tetragonal As2 Ga4 P1 Sb1 (P-42m, no. 111), neutral P on the As site, 32 atoms per supercell, pure elements as reference | r²SCAN | defect formation enthalpy ΔH_f: 0.0 eV
BaZnIn4 (Cmcm), (110) surface, 9.0 Å film | HSE12s (remark: doubtful) | electronic DOS in a window of about ±0.2 eV centered on the Fermi energy: 0.337 states/eV per atom
hexagonal Fe1 Pt2 (P63/mmc, no. 194), (11-20)-oriented surface, d_slab = 8.6 Å | LDA | magnetization M: 1.3 Bohr magnetons per atom
L21 TiCu2Al, substitutional Zn impurity at the Al site, 1/8 substitution | optB88-vdW | electronic DOS in a window of about ±0.4 eV centered on the Fermi energy: 0.439 states/eV per atom
Ir2Co2PtAl5 (C2/m), neutral Al vacancy (next to 6 Al, 3 Co, 3 Ir and 2 Pt), 30-atom cell | rMS-RPBEl | electronic DOS in a window of about ±0.4 eV centered on the Fermi energy: 0.358 states/eV per atom
rhombohedral Eu2 I1 P1 (R-3m, no. 166), neutral Eu-site vacancy, 28 atoms per supercell, pure elements as reference | MACE-MPA-0 (machine-learned potential) | defect formation enthalpy ΔH_f: 2.8 eV
tetragonal Cu1 Sb2 Sn1 (I-42d, no. 122), neutral Sb-site vacancy, 32-atom supercell | r²SCAN | electronic DOS in a window of about ±0.4 eV centered on the Fermi energy: 0.506 states/eV per atom
antifluorite Li2S (Fm-3m, no. 225) | optB88-vdW | calculated band gap: 3.6 eV